- SrPt4Ga2 (P42/mnm), (001) facet, 4.0 Å thick layer: optB88-vdW work function Φ 3.8 eV
- Hf3Sc3Ru4Ga2 (I4/mmm): HSE06 near-Fermi-level density of states (DOS, window half-width ≈ 0.4 eV) 0.197 states/eV per atom, G_VRH 91.35 GPa, Hill-averaged Young's modulus 227.7 GPa, maximum zone-centre vibrational frequency of the computational cell 301.3 1/cm, isotropic Poisson ratio (VRH) 0.246, vL (polycrystal) 5.272 km s⁻¹
- PtAgCu2 (I4/mmm), (100) facet, 8.0 Å thick layer: HSE06 (remark: doubtful: it includes the strain energy of another functional's geometry) surface energy σ 1.3 J/m^2
- Bi2S2Se (Immm): PBEsol calculated min. direct gap 0.823 eV
- BaCuSi (P213), substitutional Y impurity at the Ba site, 1 in every 8 substituted: HSE06 ΔE_sub -0.3 eV
- MnRh6Al5 (Cmmm): HSE12s calculated band gap 0.0 eV
- ordered Ba0.5Sr0.5PdTe (Pc): MACE-MPA-0 (machine-learned potential) transverse elastic wave velocity in the polycrystal 1.759 km s⁻¹, Debye temperature derived from elastic moduli 189.7 K
- Cu2AlTeSe2 (Cmc21), (100) surface, 5.9 Å film: r2SCAN work function Φ 5.6 eV
- K2MgCl2I2 (I4/mmm), substitutional S impurity at the Cl site, 1 in every 10 substituted: r2SCAN+rVV10 total magnetization of the cell 1 μB, max. atomic spin moment ms 0.580 μB
- HgZn4STe4 (F222): PBEsol cell volume per atom 27 Å3/atom
- LiCa2NSe (P4/mmm), Ge substituting for N, 1 in 8: PBEsol+D3(BJ) (remark: doubtful: it includes the strain energy of another functional's geometry) ΔE_sub 5.2 eV
- Cd5S2Se3 (I-4m2), (100) surface, 4.2 Å film: r2SCAN+D3(BJ) surface energy σ 0.4 J/m^2